Calculated properties

With r²SCAN, we obtain for a Ga atom (bonded to 4 O; 3.99 Å from the defect) (the higher in coupling of 2 such) at an O vacancy (charge 0; the missing O was bonded to 1 In, 1 Ga and 2 Zn; nearest metals Ga at 1.8 Å, In at 2.3 Å, Zn at 2.5 Å, Zn at 2.5 Å and Zn at 3.2 Å) in amorphous InGaZnO4 (remark: such values missed their lab check; a learned potential made the glass) a ⁷¹Ga QCC (C_Q) of 18.6 MHz and an asymmetry η_Q of the quadrupole coupling tensor of 0.32.

Calculations on the reaction CH3OH* → CH3O* + H* on Pt(111) with r2SCAN+rVV10//rev-vdW-DF2 (remark: the same calculation in rev-vdW-DF2 missed its lab check) yield a reaction barrier measured from the adsorbed reactant of 0.82 eV and a transition-state energy referenced to the vapor-phase reactant of 0.08 eV.

Calculations on the reaction PH3(g) → PH2* + H* (dissociative adsorption) at the two atoms of one dimer (bare Si and bare Si) on otherwise Cl-covered Si(001)-2×1 (2.36 nm² cell) with r2SCAN+rVV10 yield a difference in zero-point energy between the transition state and the adsorbed state of -0.10 eV, a zero-point energy correction to the transition-state energy relative to the separated reactants of 0.01 eV, a ZPE shift of the initial-state adsorption energy (before reaction) of 0.11 eV and a ZPE correction to the reaction energy, separated reactants → product of 0.07 eV.

With binary-encounter-Bethe (BEB) theory on Hartree-Fock orbitals with an ωB97M-V threshold, we obtain for gaseous Mg(CF3)2 (name: bis(trifluoromethyl)magnesium) (remark: not checked against measurements) a peak electron-impact total ionization cross section (TICS) of 10.6 Å² and an electron ionization (EI) cross-section peak energy of 114 eV.

Calculations on Cr on Rh's site at the antiphase boundary on (110) in RhAl (Pm-3m) (with a shift of 1/2[1-11], after sliding sideways from the ideal structure) with PBEsol on r2SCAN geometries (remark: not checked against measurements) yield an E_seg at the site nearest the fault plane, negative for binding of -0.154 eV.

Calculations on the 180° wall between polar domains on the (10-10) plane of wurtzite AlN (zigzag inversion domain boundary of IDB* type, (0001) biaxial strain of -4%) with GGA-PBEsol (remark: not checked against measurements) yield a domain wall formation energy (DWE) of 300.5 mJ/m², a Peierls energy barrier for one-step translation of the whole domain wall of 767.7 mJ/m² and a polarisation change across the domain wall of 308.6 μC/cm².

Calculations on a substitutional Gd impurity at the C site in 3C-SiC with DD-RSH-CAM (remark: this charge state isn't settled) yield a nearest-neighbor Gd-Si distance (charge state +4) of 2.50 Å, a Δr(Gd) from the lattice site, q = +4 of 0.98 Å, a nearest-neighbor Gd-Si distance (charge state +3) of 2.48 Å, a Δr(Gd) from the lattice site, q = +3 of 0.99 Å, a nearest-neighbor Gd-Si distance (charge state +2) of 2.48 Å and a Δr(Gd) from the lattice site, q = +2 of 0.92 Å.

Calculations on the reactant complex of the gas-phase oxidative addition Rh(acac)(CO) + NH3 → RhH(acac)(NH2)(CO) (singlet; acac: acetylacetonate) with ωB97X-D3(BJ) yield a distance between the N and H atoms whose bond is broken in the reaction of 1.02 Å, a MBO(N–H) for the bond broken during the reaction of 0.96, a r_Rh–N (bond formed during the reaction) of 2.09 Å, a Mayer bond order of the Rh–N bond formed in the reaction of 0.54, a r_Rh–H (bond formed during the reaction) of 2.53 Å and a Mayer bond order of the Rh–H bond formed in the reaction of 0.00.

With r2SCAN-D4//ωB97X-D3(BJ), we obtain for F-atom loss on electron ionization of gaseous TiHF (products: TiH⁺ + F + 2 e⁻) (remark: not checked against measurements) a 0 K thermochemical limit for the reaction of 13.17 eV.

Calculations on Hf on Ga's site in beta-Ga2O3 (C2/m) (on the 4i site with 6 O neighbours at a mean 2.00 Å) with DD-RSH-CAM (remark: a further charge may be stable; this method missed its lab check) yield a most positive thermodynamically stable charge state of 1 e and a lower end of the stable charge-state range of 0.00 e.

With HSE, we obtain for polar o-HfO2 co-doped on the cation sublattice with In (12.5%) and Ta (12.5%) (relaxed lattice parameters and positions (zero stress), one Hf24In4Ta4O64 SQS, no configurational averaging) (remark: not checked against measurements) an a lattice parameter of 5.256 Å, a lattice parameter b of 5.021 Å and a c-axis lattice parameter of 5.064 Å.

With r2SCAN+rVV10, we obtain for the reaction O-H* + GeCl4 → O-GeCl3* + HCl (first ligand exchange) on low-cristobalite SiO2(101) carrying 4.9 single (Q³) SiOH groups per 100 Å² (simulation box cross-sectional area: 1.63 nm2) a product bond length r(Ge–O) for the newly formed bond of 1.74 Å.

Calculations on the gas-phase reaction InMe2I → InMe2 + I with a collision-limit estimate on CCSD(T)//PBE0-D3(BJ) (remark: not checked against measurements) yield a log10(k∞,max/s⁻¹) at 200 °C of -17.4, a log10(k∞,max/s⁻¹) at 300 °C of -11.4 and a log10(k∞,max/s⁻¹) at 400 °C of -7.2.

Calculations on the capture of a free electron by vapor-phase Co(CO)(NO)(N2) with dissociation to Co(CO)(N2)⁻ + NO with B2GP-PLYP-D3(BJ)//ωB97X-D3(BJ) (remark: not checked against measurements) yield a 0 K thermochemical limit for the reaction of 1.19 eV.

With optB86b-vdW, we obtain for a parallel bilayer of HfSe2 on ZrSe2 midway between AbC AbC and AbC BcA stacking (site letters run upward, cations lowercase and anions uppercase, layers constrained to equal in-plane lattice constants) (remark: not checked against measurements) an electrostatic potential jump from the vacuum below to the vacuum above of 40.6 mV.

Calculations on a pair of neutral Ga and Ba atoms in vacuum (zero of energy at infinitely separated atoms, lowest electronic state obtained) with scalar-relativistic Hartree-Fock (remark: not checked against measurements) yield a potential energy of interaction with the atoms 0.7 Å apart of 819.5 eV, a potential energy of interaction with the atoms 0.8 Å apart of 496.4 eV, a potential energy of interaction with the atoms 0.9 Å apart of 305.7 eV, a potential energy of interaction with the atoms 1 Å apart of 195.6 eV, a potential energy of interaction with the atoms 1.1 Å apart of 130.3 eV and a potential energy of interaction with the atoms 1.2 Å apart of 89.36 eV.

Calculations on Ta_Hf in free-standing monolayer 1T-HfS2 with HSE (remark: depends on the cell's size; such values missed their lab check) yield a (-1/-2) level relative to the valence band maximum of 2.56 eV, a (-1/-2) level's depth below the conduction band minimum of -0.38 eV and an ε(-1/-2) vs. vacuum of -4.50 eV.

With r2SCAN+rVV10, we obtain for the reaction Al-O + HF → Al-F + H-O of one molecule with one Al-O bond in glassy Al2O3 (for cleavage of one 1.85 Å bond selected for a low transition-state energy, where the attacked Al has 5 O neighbors and the departing O has 3 Al neighbors, with angles of 92° and 145° to the bond at that O) (remark: this method missed its lab check on reaction energies; a learned potential made the glass; the search is unsure in glasses with a metal; the attacked bond doesn't fully break) an energy of the product minus that of the free molecule plus the empty glass of -0.67 eV.

With ωB97M-V//ωB97X-D3(BJ), we obtain for the gas-phase reaction SnH2(SiH3)⁻ → SnH(SiH3) + H⁻ (remark: not checked against measurements) an E_diss at 0 K of 3.53 eV.

Calculations on a substitutional Ir impurity at the In site in cubic In2O3 (lowest formation energy configuration for each q) with DD-r2SCAN (remark: not checked against measurements) yield a trace of the relaxation volume tensor for q = +2, E_F at the VBM of -3.2 Å3 and a V_rel (q = +2, E_F = CBM) of 8.2 Å3.

With r²SCAN, we obtain for cleavage through a sheet of La on Cu sites in the (111) plane of Cu (Fm-3m, cubic) (4.52 La atoms/nm² (1 per 4 primitive surface cells), charge-neutral supercell, cleaved between atomic layers 2.06 Å apart, La on the relaxed cleavage surface) a La Bader charge of 1.30 e, a shortest La-Cu interatomic distance of 2.897 Å and a z(La) − z(topmost host atom) of 1.42 Å.

Calculations on an In atom (neighbours O at 2.11, 2.19, 2.22, 2.23, 2.24 and 2.35 Å; nearest metal Ga at 3.00 Å; 6.24 Å from the defect) at an O vacancy holding one H (charge 0; as H on metal; the missing O was bonded to 3 In and 1 Zn; nearest metals In at 2.0 Å, In at 2.1 Å, Zn at 2.4 Å, Zn at 3.2 Å and Zn at 3.2 Å) in non-crystalline In–Ga–Zn oxide with [In]:[Ga]:[Zn] = 2:1:3 with LAK on r2SCAN geometries (remark: a learned potential made the glass; it may ionize in a larger cell; this form is never the stable one in HSE06) yield a s contribution to the local spin moment in the PAW sphere of 0.002 electrons, a p-projected spin density integrated over the atomic PAW sphere of -0.001 electrons and a net spin of d character in the atom's projector augmented-wave sphere of 0.000 electrons.

With r2SCAN+rVV10, we obtain for the reaction Ru(EtCp)2 → C14H17Ru* + H* (by C-H scission; Ru(EtCp)2 = bis(ethylcyclopentadienyl)ruthenium) at a full inhibitor layer of (dimethylamino)trimethylsilane (bound by SiMe3(NMe2) → SiC5H14N* + ½ H2; 2.0 per nm²), less one molecule per cell, on clean cobalt (0001) surface (1.47 nm² of surface per supercell) (remark: not checked against measurements; the top may be a constrained point on the way into the layer) an apparent activation energy relative to the separated reactants of -0.12 eV, an activation energy from the adsorbed state of 1.16 eV and a ΔE‡ shift of the TS level by the inhibitor (inhibited − uninhibited, best site on each) of 0.49 eV.

With r2SCAN+rVV10, we obtain for a gain peak (mostly the O-H stretch of hydrogen-bonded OH bonded to two Hf; the 3rd highest in wavenumber of 3 such) in the infrared difference spectrum (after less before, reacting groups only, field normal to the surface, 20 cm-1 line width) of the step (O)2HfCl2* + H2O → (O)2HfCl(OH)* + HCl (earlier: HfCl4 binds at O-H and loses Cl as HCl, then the grafted group loses Cl as HCl to another O-H) on hydroxylated monoclinic HfO2(-111) slab carrying 2.3 bridging and 2.3 terminal OH groups per square nanometer (computational cell 1.3 nm² in area) (remark: not checked against measurements; the product may have lower forms) a per-cell gain in infrared absorption intensity, given as that of one equally tall line of 28 km/mol.